First-principles data

- 3C-SiC (F-43m), Rh on Si's site, charge +1, no free-carrier scattering, 1e20 defects/cm³: HSE06 (partly with r2SCAN force constants) + T-matrix and Boltzmann transport (remark: the same calculation in r2SCAN missed its lab check on dopants that give free carriers; the defect's scattering is probably a little low; may not be converged in the phonon mesh; from a small supercell, whose images affect the defect strongly) kL (T = 200 K) 296 W/m-K, kL (T = 400 K) 178 W/m-K, kL (T = 600 K) 129 W/m-K
- diamond (carbon), substitutional Mo dopant, defect charge -1, spin moment 1 μB, 1×10²⁰ defects per cm³, phonon-electron scattering not included: HSE06 (partly with r2SCAN force constants) + T-matrix and Boltzmann transport (remark: the same calculation in r2SCAN missed its lab check on dopants that give free carriers; leaves out scattering by the defect's spin or reorientation; rough, as its electronic state depends on the k-points; the force constants are rough) kL (T = 200 K) 713 W/m-K, kL (T = 400 K) 468 W/m-K, kL (T = 600 K) 424 W/m-K